DFT results

## cubic SiC (F-43m, no. 216), aluminum interstitial at the C-core 90-degree Shockley partial, Burgers vector 1/6⟨112⟩, line along ⟨110⟩, glide plane (111), core structure: glide set, with the double-period reconstruction, one defect per 12.3 Å of line
r2SCAN results
distance from Al to its nearest atom (in the bulk, charge +3): 1.89 Å
Löwdin charge of Al (in the bulk, charge +3): 0.89 e